Computed values

- In(101) [I4/mmm]/ThO₂(111) [Fm-3m]: r2SCAN+rVV10 minimum atom–atom distance between film and substrate 2.27 Å, interface dipole 0.653 eV
- Fm-3m Ni(100) on Fm-3m MgS(100): r2SCAN+rVV10 with HSE06 band edges (remark: this method failed a lab check: a barrier's change between two metals on one substrate) Schottky barrier Φ_n 0.645 eV, Schottky barrier Φ_p 3.19 eV
- Hg7CdGa16O32 (space group P-43m): r2SCAN meta-GGA elastic shear modulus 51 GPa, elastic modulus 139 GPa
- ZrSi₂(010) [Cmcm]/ZnS(100) [F-43m], lattice match 2: r2SCAN+rVV10 (remark: this method failed a lab check: work of separation) W_sep 1.72 J/m²
- Al(111) [Fm-3m]/La(0001) [P6₃/mmc]: r2SCAN+rVV10 W_sep 2.03 J/m², minimum atom–atom distance between film and substrate 2.93 Å, work function difference (Al minus La) 0.753 eV
- Pb-terminated tetragonal perovskite-type PbTiO₃(100) covered by Co(0001): r2SCAN+rVV10 interfacial distance 2.30 Å
- CoGa₃(001) [P4₂/mnm]/SrS(100) [Fm-3m]: r2SCAN+rVV10 minimum atom–atom distance between film and substrate 2.36 Å, interface dipole 1.37 eV
- P63mc AlN(11-20) on R-3m RbTmS2(10-14): r2SCAN+rVV10 with HSE06 band edges (remark: 4f levels left out) VBM of AlN relative to RbTmS₂ -0.634 eV, CBM of AlN relative to RbTmS₂ 1.83 eV
- C2/c Ba2ZnO3(001) on R3m InGaZnO4(11-20): r2SCAN+rVV10 with HSE06 band edges VBM of Ba₂ZnO₃ relative to InGaZnO₄ 0.824 eV, CBM of Ba₂ZnO₃ relative to InGaZnO₄ 2.31 eV
- Al₀.₆₂₅Ga₀.₃₇₅N/AlN interface, (10−10) orientation, at the in-plane lattice constant of Al₀.₈₇₅Ga₀.₁₂₅N: HSE06 + spin-orbit coupling (remark: this method failed a lab check: barrier for holes) VBM of Al₀.₆₂₅Ga₀.₃₇₅N relative to AlN 0.373 eV
- Pt₂Ge/BeTe(001) Schottky contact: r2SCAN with HSE06 band edges (remark: this method failed a lab check: a barrier's change between two contacts on one III–V crystal; this method failed a lab check: a barrier's change between two nitrides or other such compounds on Si or Ge) Schottky barrier Φ_n 1.97 eV, Schottky barrier Φ_p 0.443 eV
- R-3c ScBO3(10-11) on P21 Te2O5(001): r2SCAN+rVV10 with HSE06 band edges VBM of ScBO₃ relative to Te₂O₅ -0.130 eV, CBM of ScBO₃ relative to Te₂O₅ 2.85 eV
- 2D heterostructure WSSe/WTeSe: r2SCAN+rVV10 adhesion energy 17.7 meV/Å², interlayer distance 3.54 Å, interface dipole -0.0337 eV
- MoSi2 on AlP(110): r2SCAN with HSE06 band edges (remark: this method failed a lab check: a barrier's change between two contacts on one III–V crystal; this method failed a lab check: a barrier's change between two nitrides or other such compounds on Si or Ge) Schottky barrier Φ_n 0.744 eV, Schottky barrier Φ_p 1.51 eV
- NiAs/InGaAs₂(110) Schottky contact: r2SCAN meta-GGA interface energy per unit area 0.817 J/m²
- Co₂MnSi(211) [Fm-3m] contact on LaCuOS(101) [P4/nmm]: r2SCAN+rVV10 with HSE06 band edges (remark: this method failed a lab check: a barrier's change between two metals on one substrate) Schottky barrier Φ_n 1.62 eV, Schottky barrier Φ_p 1.24 eV
- NdPt₂(100) [Fd-3m]/CdF₂(110) [Fm-3m], lattice match 2: r2SCAN+rVV10 (remark: this method failed a lab check: work of separation) W_sep 2.30 J/m²
- Ge/Si0.1875Ge0.8125 on Ge(110): HSE06 + spin-orbit coupling CBM of Si₀.₁₈₇₅Ge₀.₈₁₂₅ relative to Ge -0.0407 eV, VBM of Ge relative to Si₀.₁₈₇₅Ge₀.₈₁₂₅ 0.129 eV, calculated E_g(Ge) 0.716 eV, calculated E_g(Si₀.₁₈₇₅Ge₀.₈₁₂₅) 0.804 eV
- Y₃NiAl₃Si₂ (yttrium nickel aluminum silicide) (space group P-62m, hexagonal): r2SCAN meta-GGA crystal density 4.54 g/cm³, energy above the lowest-energy combination of other phases -14 meV per atom, cohesive energy E_c 4.89 eV/atom, DOS at the Fermi level 0.40 per eV per atom
- spinel-type MgAl₂O₄(001) covered by Ta(110): r2SCAN+rVV10 with HSE06 band edges Schottky barrier Φ_n 2.93 eV
- Pd₃B(010) [Pnma]/AlGaN₂(100) [Pmc2₁] [wurtzite (11-20)]: r2SCAN+rVV10 minimum atom–atom distance between film and substrate 2.08 Å, interface dipole -0.447 eV
- MgF₂(101) [P4₂/mnm]/MgB₉N(0001) [R-3m] heterojunction: r2SCAN+rVV10 with HSE06 band edges VBM of MgF₂ relative to MgB₉N -5.17 eV, CBM of MgF₂ relative to MgB₉N 2.11 eV
- K dissolved in Cu at 800 K: r2SCAN meta-GGA grain-boundary segregation free energy ΔG_seg -1.80 eV, E_seg,min -1.99 eV, excess volume per solute atom 16.7 Å³
- In₀.₁₈₇₅Ga₀.₈₁₂₅As/AlAs interface, (001) orientation, at the in-plane lattice constant of GaAs: HSE06 + spin-orbit coupling CBM of AlAs relative to In₀.₁₈₇₅Ga₀.₈₁₂₅As 0.275 eV, VBM of In₀.₁₈₇₅Ga₀.₈₁₂₅As relative to AlAs 0.662 eV, calculated E_g(In₀.₁₈₇₅Ga₀.₈₁₂₅As) 1.03 eV, calculated E_g(AlAs) 1.97 eV